Calculated properties

With B2GP-PLYP-D3(BJ)//ωB97X-D3(BJ), we obtain for Rh(SiH₃)(g) dissociating to Rh(g) and SiH₃(g) (remark: not checked against measurements; a ground state's spin is unsure; an atom's spin-orbit lowering may be too small) a bond dissociation energy (BDE) at 0 K of 2.83 eV.
With PBE0-D3(BJ)//ωB97X-D3(BJ), we obtain for the gas-phase dissociation CuCl(thf) → Cu(thf) + Cl (thf: tetrahydrofuran) (remark: not checked against measurements) a bond dissociation energy (BDE) at 0 K of 4.76 eV.